1. wurtzite AlN (space group No. 186), Pt_i defect: DD-RSH-CAM (remark: a lower state may be missing; spin-orbit coupling matters here, and is left out; less sure for a partly filled d or f shell; this method missed its lab check) (4+/3+) defect level above the top of the valence band 0.88 eV, (4+/3+) defect level below the bottom of the conduction band 5.52 eV, (3+/+) defect level above the top of the valence band 1.59 eV, (3+/+) defect level below the bottom of the conduction band 4.81 eV, (+/0) defect level above the top of the valence band 2.39 eV, donor ionization energy (+/0) 4.01 eV
2. YAl3N4 (space group Cm), Ge on Al's site, an ordered alloy, on the 2a site with 4 N neighbours at a mean 1.96 Å: DD-RSH-CAM (remark: this method missed its lab check) (+/−) defect level above the top of the valence band 3.39 eV, (+/−) defect level below the bottom of the conduction band 0.88 eV
3. zincblende SiGe (space group No. 216), Va_Ge–F_i pair, atomically ordered alloy, net magnetization 2 μB/cell (q = -1), 1 μB/cell (q = -2): HSE (remark: the spin is unsure) (−/2−) defect level above the top of the valence band 1.03 eV, (−/2−) defect level below the bottom of the conduction band 0.06 eV
4. free-standing 2H-MoTe2 monolayer with Fe at the Mo site: r²SCAN+rVV10 (remark: such values missed their lab check) acceptor ionization energy (0/−) 0.83 eV, (0/−) defect level below the bottom of the conduction band 0.34 eV, CTL (0/-1) w.r.t. vacuum -4.24 eV, (−/2−) defect level above the top of the valence band 1.76 eV, (−/2−) defect level below the bottom of the conduction band -0.58 eV, CTL (-1/-2) w.r.t. vacuum -3.32 eV
5. H substituting for Se in free-standing monolayer GaSe: HSE (remark: such values missed their lab check) (+/0) defect level above the top of the valence band 1.43 eV, donor ionization energy (+/0) 1.41 eV, CTL (+1/0) w.r.t. vacuum -4.88 eV, acceptor ionization energy (0/−) 1.58 eV, (0/−) defect level below the bottom of the conduction band 1.27 eV, CTL (0/-1) w.r.t. vacuum -4.74 eV
6. tetragonal ZrO2 (space group No. 137), Co_i defect: r²SCAN with HSE06 band edges (remark: a lower state may be missing; less sure for a partly filled d or f shell; an unsure finite-size correction; the carriers may be the host's own; a charge may not be stable; the host's gap may be too narrow) (7+/6+) defect level above the top of the valence band 0.49 eV, (7+/6+) defect level below the bottom of the conduction band 5.22 eV
7. free-standing ML GaS containing one (O2)_S center: HSE (remark: the defect holds the carrier little better than the perfect sheet does; an unsure charge correction; such values missed their lab check) (−/2−) defect level above the top of the valence band 3.96 eV, (−/2−) defect level below the bottom of the conduction band -0.73 eV, CTL (-1/-2) w.r.t. vacuum -2.81 eV
8. α-quartz SiO2 (space group No. 154), Os_Si defect, N↑ − N↓ equivalent to 2 μB at q = +2 and 1 μB at q = +1: HISS (remark: the spin is unsure; this method missed its lab check) (2+/+) defect level above the top of the valence band 1.32 eV, (2+/+) defect level below the bottom of the conduction band 7.65 eV
9. alpha-Ga2O3 (space group No. 167), Fe_Ga defect: DD-RSH-CAM (remark: less sure for a partly filled d or f shell; a charge may not be stable; the host's gap may be too wide; this method missed its lab check) (2+/+) defect level above the top of the valence band 1.08 eV, (2+/+) defect level below the bottom of the conduction band 4.82 eV, (+/0) defect level above the top of the valence band 1.27 eV, donor ionization energy (+/0) 4.63 eV
10. free-standing 2H-MoS2 monolayer with Ag at the S site: rev-vdW-DF2 (remark: such values missed their lab check) (+/0) defect level above the top of the valence band 0.63 eV, donor ionization energy (+/0) 1.10 eV, CTL (+1/0) w.r.t. vacuum -5.53 eV, acceptor ionization energy (0/−) 1.61 eV, (0/−) defect level below the bottom of the conduction band 0.12 eV, CTL (0/-1) w.r.t. vacuum -4.55 eV
11. O-site N dopant in amorphous InGaZnO (In/Ga/Zn = 1/1/4), original O-site coordination: 1 Ga + 2 Zn at 1.82, 1.89 and 1.92 Å, respectively: HSE (remark: a learned potential made the glass; not checked against measurements, and a related check on crystals missed; one site in one model) (+/−) defect level above the top of the valence band 1.61 eV
12. zinc-blende GaAs (space group F-43m), interstitial Cu: DD-RSH-CAM + a hydrogenic model with r²SCAN's band mass (remark: a lower state may be missing; spin-orbit coupling matters here, and is left out; less sure for a partly filled d or f shell; this method missed its lab check) (+/0) defect level above the top of the valence band 1.57 eV, donor ionization energy (+/0) 0.00 eV [observed: GaAs (F-43m): defect level below the conduction band = 0.07 eV (for Cu, interstitial, single donor)]
13. cubic Sc2O3 (space group No. 206), Va_Sc–H_i pair, charge-state-specific ground-state geometry: r²SCAN (remark: not checked against measurements) (0/2−) defect level above the top of the valence band 0.66 eV, shift per unit pressure of the (0/-2) defect level measured from the valence band edge, ET − EV 1 meV/GPa, pressure coefficient of the (0/-2) transition level relative to the conduction band, as depth below the CBM 7 meV/GPa
14. monoclinic HfO2 (space group P21/c), Al on Hf's site next to N on O's site, in its lowest form at each charge: r²SCAN (remark: the pair may not be bound; its two charges lie on unlike sites or axes; not checked against measurements) (2+/2−) defect level above the top of the valence band 1.56 eV, shift per unit pressure of the (+2/-2) defect level measured from the valence band edge, ET − EV 4 meV/GPa, pressure coefficient of the (+2/-2) transition level relative to the conduction band, as depth below the CBM 2 meV/GPa
15. adatom of Se on free-standing puckered monolayer GeSe: r²SCAN+rVV10 (remark: one charge is never the lowest in HSE06 (negative U); such values missed their lab check) acceptor ionization energy (0/−) 1.43 eV, (0/−) defect level below the bottom of the conduction band 0.18 eV, CTL (0/-1) w.r.t. vacuum -3.56 eV
16. diamond-cubic Ge (space group No. 227), La_Ge defect: DD-RSH-CAM (remark: an unsure finite-size correction; spin-orbit coupling matters here, and is left out; less sure for a partly filled d or f shell; this method missed its lab check) (+/−) defect level above the top of the valence band 0.36 eV, (+/−) defect level below the bottom of the conduction band 0.35 eV
17. free-standing 2H-WSe2 monolayer with Pd at the Se site: r²SCAN+rVV10+SOC (remark: such values missed their lab check) acceptor ionization energy (0/−) 1.53 eV, (0/−) defect level below the bottom of the conduction band -0.12 eV, CTL (0/-1) w.r.t. vacuum -3.56 eV
18. O at an interstitial site in amorphous In-Ga-Zn oxide (In:Ga:Zn = 2:1:1 at. ratio), peroxide dumbbell when relaxed at charge 0, O–In bonds of 2.25/2.34 Å at one end and 2.23/2.29/2.30 Å at the other: HSE06 (relaxed in HSE06) (remark: a learned potential made the glass; not checked against measurements, and a related check on crystals missed; one site in one model) (0/2−) defect level above the top of the valence band 1.45 eV
19. α-Si3N4 (space group P31c), In on Si's site, on the 6c site with 4 N neighbours at a mean 1.74 Å: HSE (remark: the host's gap may be too narrow; not checked against measurements) (+/−) defect level above the top of the valence band 0.69 eV, (+/−) defect level below the bottom of the conduction band 5.44 eV
20. interstitial Ru in amorphous MgSiO3, averaged over the lowest-energy site in each cell: r²SCAN+rVV10 on r²SCAN geometries (remark: not checked against measurements; a learned potential made the glass; inside a band) (4+/3+) defect level above the top of the valence band -0.02 eV
21. C-type Y2O3, Sn_Y defect, 8a site, CN = 6 (O), d_avg = 2.28 Å: G0W0@r²SCAN + r²SCAN relaxation energies (remark: a charge may not be stable; the carriers may be the host's own; the host's gap may be too narrow; not converged with the cell's size; not checked against measurements) (2−/3−) defect level above the top of the valence band 5.79 eV
22. Sb adatom on a freestanding 1T-phase SnSe2 monolayer: r²SCAN+rVV10+SOC (remark: a shallow level, mostly set by the cell's size; depends on the cell's size; such values missed their lab check) (+/0) defect level above the top of the valence band 0.74 eV, donor ionization energy (+/0) 0.34 eV, CTL (+1/0) w.r.t. vacuum -5.56 eV
23. zincblende InSb, Mg_i defect: r²SCAN+rVV10 with HSE06 band edges + a hydrogenic model with r²SCAN's band mass (remark: an unsure finite-size correction; a lower state may be missing; spin-orbit coupling matters here, and is left out; this method missed its lab check) (2+/+) defect level above the top of the valence band 0.35 eV, (2+/+) defect level below the bottom of the conduction band 0.01 eV, (+/0) defect level above the top of the valence band 0.36 eV, donor ionization energy (+/0) 0.00 eV
24. vacancy of S beside a vacancy of S across the layer in free-standing monolayer GeS (puckered): r²SCAN+rVV10+SOC (remark: an unsure charge correction; such values missed their lab check) (2+/+) defect level above the top of the valence band -0.74 eV, (2+/+) defect level below the bottom of the conduction band 2.69 eV, CTL (+2/+1) w.r.t. vacuum -6.07 eV, (−/2−) defect level above the top of the valence band 2.05 eV, (−/2−) defect level below the bottom of the conduction band -0.09 eV, CTL (-1/-2) w.r.t. vacuum -3.29 eV